DFT results

1. rhombohedral RuCoNiPdSi8 [R3m]: DFT (PBEsol) (remark: doubtful: it includes the strain energy of another functional's geometry) formation energy referenced to the R-3m phases of RuCoNi2Si8 and RuCoPd2Si8 3.714 meV atom⁻¹